First-principles data

We ran r2SCAN on Hf4N (Cmce, #64) and found that its formation enthalpy is -0.84 eV per atom. We ran PBEsol on NiPdTe (Pnma) and found that its cell volume per atom is 16.2 Å3/atom. When a neutral O vacancy in Ba2YNbO6 (Fm-3m) (O-rich) is calculated with r2SCAN, the ΔEf is 6.77 eV. We ran r2SCAN on a (021) slab of Zn2Os2B (Cmcm, #63) and found that its surface formation energy is 1.54 J m-2. When In3Mg9Sr (C2/m, #12) is calculated with RPBE, the adsorption energy of atomic hydrogen at the GGA-RPBE level is -0.16 eV. We ran r2SCAN on a (112) slab of In3BiTe2 (I4/mmm, #139) and found that its surface formation energy is 0.33 J m-2. When Zr12CdCa7O32 (Cm, #8) is calculated with r2SCAN, the cell volume per atom is 14.3 Å3/atom. When the H_i defect in PbPdEr (P-62m, #189) is calculated with r2SCAN (remark: 4f moments left out), the H binding energy (one added atom) is 0.55 eV, the relaxation volume of one H interstitial is 1.8 Å³ and the M_tot(host cell + one H atom) − M_tot(host cell) is 0.00 μB. When LiSbSe2 (Pnma, #62) is calculated with HSE06, the computed Eg is 1.88 eV. We ran r²SCAN+U on Cr7BiNd8O24 (P-1, #2) (remark: 4f moments left out) and found that its largest local moment is 2.43 μB, its volume magnetization μ0M is 0.07 T and its E(lowest non-FM order) − E(FM) is -27 meV per magnetic atom. We ran optB86b-vdW on Sb4Te3Se3 (Cm, #8) and found that its formation enthalpy is -0.20 eV per atom. We ran r2SCAN on the (0001) surface of Hf3Co8Cu (R3m) and found that its surface formation energy is 2.30 J m-2. We ran HSE06 on Na3GdI6 (C2) and found that its computed Eg is 4.11 eV. We ran r2SCAN on Ni4V4NbP4 (I4/m, #87) and found that its density is 6.94 g/cc, its energy above the lowest-energy combination of other phases is 48 meV atom⁻¹, its cohesive energy Ec is 5.19 eV per atom and its D(EF) is 0.53 per eV per atom. When a (331) slab of full-Heusler GaTaFe2 is calculated with r2SCAN, the surface formation energy is 2.40 J m-2. When OsNiO4 (Cmmm, #65) is calculated with r2SCAN, the density is 8.51 g/cc, the energy above the lowest-energy combination of other phases is -36 meV atom⁻¹, the cohesive energy Ec is 5.19 eV per atom and the D(EF) is 0.29 per eV per atom. When Co24Fe7Ta (Pm-3m, #221) is calculated with r2SCAN, the cell volume per atom is 11.2 Å3/atom. When ZnBaB2O5 (C2, #5) is calculated with a fit to the RPA's screening (on r²SCAN's bands), the range-separation parameter μ is 1.41 Å⁻¹. We ran r²SCAN+U+rVV10 on vanadium dioxide(B) (C2/m, #12) and found that its formation enthalpy is -2.45 eV per atom. Experiment gives VO2 (α) a formation enthalpy of -715.5 kJ/mol (298 K). When a (0001) slab of Al5Sr3 (P63/mmc, #194) is calculated with r2SCAN, the surface formation energy is 0.60 J m-2. We ran an optimally tuned hybrid (PBE-based, with a spin-orbit correction) on GeI2F2 (C2/c) and found that its excess of the minimum direct energy gap over Eg as predicted by the optimally tuned hybrid is 0.00 eV. When an isolated Ga solute atom in tricobalt nitride (P6322, #182) is calculated with r2SCAN, the solution enthalpy ΔH_sol of gallium is 0.48 eV, the solution energy of Ga at the solubility limit is 1.79 eV and the ΔV_rel(Ga) is 2.5 Å³. We ran RPBE on a (210) slab of GaFeMn (Pnma, #62) (remark: on (210), next to Fe, Ga and Mn) and found that its Ea(N2(g) dissociative adsorption, RPBE) is 1.53 eV, its RPBE dissociative adsorption energy of N2 (adjacent fragments) is -0.02 eV and its N2 dissociation TS energy (RPBE) is 1.527 eV. When CeBa2O4 (Pbam, #55) is calculated with r2SCAN, the cell volume per atom is 18.6 Å3/atom.